Calculated properties

K2Ca2AsP in P4mm by HSE06 -> density 2.248 g/cm³, mean distance to the nearest neighbour 3.029 Å, mean distance from As to its 5 nearest neighbours 3.011 Å, mean distance from P to its 5 nearest neighbours 2.970 Å
ordered Ba0.75Ca0.25Te in No. 65 by HSE06 -> density 4.891 g/cm³, mean distance to the nearest neighbour 3.388 Å, lattice constant a 9.741 Å, lattice constant b 13.77 Å, lattice constant c 4.871 Å, mean distance from Te to its 6 nearest neighbours 3.446 Å
ordered Rb2Al2.5In0.5 in No. 44 by HSE06 -> density 2.937 g/cm³, mean distance to the nearest neighbour 3.057 Å, lattice constant a 6.413 Å, lattice constant b 15.96 Å, lattice constant c 6.538 Å, mean distance from In to its 4 nearest neighbours 2.785 Å
ordered Hf3Te0.25S0.75 in No. 1 by r2SCAN -> density 12.51 g/cm³, mean distance to the nearest neighbour 2.679 Å, lattice constant a 5.274 Å, lattice constant b 8.090 Å, lattice constant c 8.187 Å, mean distance from Te to its 9 nearest neighbours 2.875 Å
ordered CaGa3Si0.5Ge0.5 in No. 38 by r2SCAN -> density 4.943 g/cm³, mean distance to the nearest neighbour 2.661 Å, lattice constant a 6.336 Å, lattice constant b 6.342 Å, lattice constant c 10.02 Å, mean distance from Ca to its 18 nearest neighbours 3.424 Å
Mg2SrBa2As4 in No. 12 by r2SCAN -> density 4.588 g/cm³, mean distance to the nearest neighbour 2.831 Å, lattice constant a 16.83 Å, lattice constant b 4.605 Å, lattice constant c 7.117 Å, β of the conventional cell 111.2 °
GaAgNaBO4 in No. 82 by PBEsol -> density 5.246 g/cm³, mean distance to the nearest neighbour 1.745 Å, lattice constant a 4.838 Å, lattice constant c 7.449 Å, mean distance from Ag to its 4 nearest neighbours 2.378 Å, mean distance from Na to its 4 nearest neighbours 2.265 Å
ordered SrSe0.25Te0.75 in No. 65 by r2SCAN -> density 4.676 g/cm³, mean distance to the nearest neighbour 3.269 Å, lattice constant a 9.350 Å, lattice constant b 13.21 Å, lattice constant c 4.669 Å, mean distance from Sr to its 6 nearest neighbours 3.304 Å
Co3Nb4 in No. 191 by r2SCAN -> density 9.028 g/cm³, mean distance to the nearest neighbour 2.541 Å, lattice constant a 4.890 Å, lattice constant c 4.872 Å, mean distance from Nb to its 14 nearest neighbours 2.874 Å
GaAl2ScO6 in No. 146 by PBEsol -> density 4.583 g/cm³, mean distance to the nearest neighbour 1.912 Å, lattice constant a 4.987 Å, lattice constant c 13.35 Å, mean distance from Al to its 6 nearest neighbours 1.938 Å
Pd2VTa in No. 99 by r2SCAN -> density 12.00 g/cm³, mean distance to the nearest neighbour 2.641 Å, mean distance from Ta to its 14 nearest neighbours 2.909 Å, mean distance from V to its 14 nearest neighbours 2.878 Å
ordered Na0.5Li0.5BaNb2O6 in No. 139 by r2SCAN -> density 5.544 g/cm³, lattice constant a 8.031 Å, lattice constant c 8.063 Å, mean distance from Na to its 12 nearest neighbours 2.856 Å, mean distance from Li to its 12 nearest neighbours 2.841 Å
ordered Sn2SbTe2.5Se1.5 in No. 1 by r2SCAN -> density 5.817 g/cm³, mean distance to the nearest neighbour 2.862 Å, lattice constant a 8.405 Å, lattice constant b 8.424 Å, lattice constant c 8.475 Å, mean distance from Se to its 4 nearest neighbours 2.952 Å
WHfTe2S2 in Cm by r2SCAN+rVV10 -> density 8.019 g/cm³, mean distance to the nearest neighbour 2.552 Å, lattice constant a 13.90 Å, lattice constant b 3.435 Å, lattice constant c 6.589 Å, β of the conventional cell 116.1 °
BiGa4Sb3S8 in No. 166 by r2SCAN -> density 5.103 g/cm³, mean distance to the nearest neighbour 2.810 Å, lattice constant a 7.987 Å, lattice constant c 19.61 Å, mean distance from Bi to its 6 nearest neighbours 2.840 Å, mean distance from Sb to its 6 nearest neighbours 2.795 Å
RuNaO3 in No. 12 by r2SCAN -> density 4.842 g/cm³, mean distance to the nearest neighbour 2.009 Å, lattice constant a 5.101 Å, lattice constant b 8.598 Å, lattice constant c 5.519 Å, β of the conventional cell 102.8 °